tetragonal FeNi6Ge [P4/mmm, #123] | rev-vdW-DF2 | density of states within about 0.4 eV of the Fermi level: 0.857 states/eV per atom | spin polarisation near the Fermi level: -33.22 % | largest spin moment on one atom: 2.866 μB
orthorhombic Co2WSi2 [Fmmm, #69] | PBEsol | density of states within about 0.4 eV of the Fermi level: 0.729 states/eV per atom | shear modulus (Hill average): 89.10 GPa | Young's modulus (Hill average): 238.3 GPa | Poisson's ratio (Hill average): 0.337 | longitudinal speed of sound in a polycrystal: 6.073 km/s | transverse speed of sound in a polycrystal: 3.009 km/s
tetragonal CsAgF3 [I4/mcm, #140] | LDA | density of states within about 0.4 eV of the Fermi level: 0.253 states/eV per atom
rhombohedral Ca2Pt3Sn [R-3m, #166] | r2SCAN-L | density of states within about 0.4 eV of the Fermi level: 0.436 states/eV per atom
orthorhombic Sc2HfPd3Ge3 [Amm2, #38] | HSE06 | density of states within about 0.4 eV of the Fermi level: 0.408 states/eV per atom
tetragonal Hf2PtPb [P4/mmm, #123] | HSE06 | density of states within about 0.4 eV of the Fermi level: 0.712 states/eV per atom | energy of mixing from Hf3Pb and Pt3Pb in the Pm-3m structure: -314.9 meV/atom
ZrCu6Ga6 [C2/m] | SOGGA | density of states within about 0.4 eV of the Fermi level: 0.263 states/eV per atom
orthorhombic La2Pt3AgGe4 [C222, #21] | r2SCAN | density of states within about 0.4 eV of the Fermi level: 0.431 states/eV per atom
monoclinic TaNb2C3 [C2/m, #12] | r2SCAN+SOC | density of states within about 0.4 eV of the Fermi level: 0.329 states/eV per atom
MnFeCo6Ga4 [I4/mmm] | MS2 | density of states within about 0.4 eV of the Fermi level: 0.344 states/eV per atom | spin polarisation near the Fermi level: 35.22 % | largest spin moment on one atom: 2.947 μB
monoclinic Pd3AuTe8 [C2/m, #12] | TM | density of states within about 0.4 eV of the Fermi level: 0.511 states/eV per atom
tetragonal Ta3Mo [I4/mmm, #139], neutral missing Ta atom (site 2 of 3), 32-atom supercell | TM | density of states within about 0.4 eV of the Fermi level: 1.102 states/eV per atom
tetragonal LaY3Pd12 [P4/mmm, #123], neutral La antisite on the Y site (site 1 of 2), 32-atom supercell | mBEEF | density of states within about 0.4 eV of the Fermi level: 0.483 states/eV per atom
monoclinic CaMg11Pd [C2/m, #12] | LAK | density of states within about 0.4 eV of the Fermi level: 0.430 states/eV per atom
trigonal Pt2Si [P31m, #157], Zn incorporated on the Pt sublattice (11-fold site), 1-in-18 replacement | r2SCAN | density of states within about 0.4 eV of the Fermi level: 0.143 states/eV per atom
cubic MoGe [P213, #198] | LDA (VWN) | density of states within about 0.4 eV of the Fermi level: 0.713 states/eV per atom
SrInAlGe2 [P3m1], Tl substituting for Al, 1 in 9 | HISS | density of states within about 0.4 eV of the Fermi level: 0.072 states/eV per atom
tetragonal NbW6Mo [P4/mmm, #123], neutral Mo antisite on the W site (site 3 of 3), 32-atom supercell | r2SCAN+D3(BJ)+SOC | density of states within about 0.4 eV of the Fermi level: 0.385 states/eV per atom
trigonal LiBa3Ru2O9 [P-3m1, #164], neutral missing Ba atom (site 1 of 2), 30-atom supercell | PBEsol | density of states within about 0.4 eV of the Fermi level: 0.558 states/eV per atom
tetragonal MnFe3Co2Si2 [P-4m2, #115] | PBEsol | density of states within about 0.4 eV of the Fermi level: 0.622 states/eV per atom | spin polarisation near the Fermi level: 46.99 % | largest spin moment on one atom: 2.601 μB | magnetocrystalline anisotropy (positive for an easy axis): -0.001 meV/atom | magnetocrystalline anisotropy per volume (positive for an easy axis): -0.020 MJ/m³ | orbital moment of the most magnetic element: 0.013 μB
tetragonal Hf3TaRu4 [P4/mmm, #123] | r2SCAN+SOC | density of states within about 0.4 eV of the Fermi level: 0.558 states/eV per atom
tetragonal Ti6In2N [P4/mmm, #123], Sn incorporated on the Ti sublattice (14-fold site), Sn doping level: 16.7% | rev-vdW-DF2 | density of states within about 0.4 eV of the Fermi level: 1.127 states/eV per atom
monoclinic WHfTeS3 [Cm, #8] | HSE06 | density of states within about 0.4 eV of the Fermi level: 0.376 states/eV per atom
trigonal Co2AlSi2 [P-3m1, #164], Ge incorporated on the Al sublattice, 1-in-9 replacement | r2SCAN | density of states within about 0.4 eV of the Fermi level: 0.301 states/eV per atom